First-principles data

Task: estimate the DFT (r2SCAN) result for ordered MnRh2Ga0.5Al0.5 [P4/mmm, No. 123].
Answer: log-log slope of magnetic moment versus volume 0.42 and bulk modulus (K) 198 GPa

Q: What does DFT (r2SCAN) give for RuMoV14 [P4/mmm, No. 123]?
A: The log-log slope of magnetic moment versus volume is 12.3 and the bulk modulus (K) is 195 GPa.

Q: What does DFT (r2SCAN) give for Ba2In [I4/mmm]?
A: The log-log slope of magnetic moment versus volume is 1.95.

Q: What does DFT (r2SCAN) give for FeCrZr [Amm2, No. 38]?
A: The log-log slope of magnetic moment versus volume is 1.74 and the bulk modulus (K) is 103 GPa.

Task: estimate the DFT (r2SCAN) result for Mn8Nb3Hf [Cm, No. 8].
Answer: log-log slope of magnetic moment versus volume 1.72 and bulk modulus (K) 103 GPa

Q: What does DFT (r2SCAN) give for CoPt5 [Amm2]?
A: The log-log slope of magnetic moment versus volume is -0.33 and the bulk modulus (K) is 211 GPa.

Task: estimate the DFT (r2SCAN) result for FeCaB4 [Cmmm, No. 65].
Answer: log-log slope of magnetic moment versus volume 2.36 and bulk modulus (K) 179 GPa

Q: What does DFT (r2SCAN) give for CoFe4Si [P4/mmm, No. 123]?
A: The log-log slope of magnetic moment versus volume is 0.86 and the bulk modulus (K) is 193 GPa.

Task: estimate the DFT (r2SCAN) result for ZnY3N [Cmcm, No. 63].
Answer: log-log slope of magnetic moment versus volume 0.14 and bulk modulus (K) 79.9 GPa

Task: estimate the DFT (r2SCAN) result for IrCo2Zr3 [Cmmm, No. 65].
Answer: log-log slope of magnetic moment versus volume 1.47 and bulk modulus (K) 157 GPa

Q: What does DFT (r2SCAN) give for CrYGe3 [P6_3/mmc, No. 194]?
A: The log-log slope of magnetic moment versus volume is 1.51 and the bulk modulus (K) is 85.4 GPa.

Task: estimate the r²SCAN+U result for RuNiSr2O6 [I4/m, No. 87].
Answer: log-log slope of magnetic moment versus volume 0.01 and bulk modulus (K) 152 GPa

Task: estimate the DFT (r2SCAN) result for Rh5Co [P-3m1, No. 164].
Answer: log-log slope of magnetic moment versus volume 1.54 and bulk modulus (K) 260 GPa

Q: What does DFT (r2SCAN) give for NiAs-type chromium(II) selenide?
A: The log-log slope of magnetic moment versus volume is 0.24 and the bulk modulus (K) is 84.3 GPa.

Task: estimate the DFT (r2SCAN) result for SnNi8La3 [R3m, No. 160].
Answer: log-log slope of magnetic moment versus volume 4.55 and bulk modulus (K) 114 GPa

Q: What does DFT (r2SCAN) give for NiCr4V5 [P4/mmm, No. 123]?
A: The log-log slope of magnetic moment versus volume is 4.09 and the bulk modulus (K) is 146 GPa.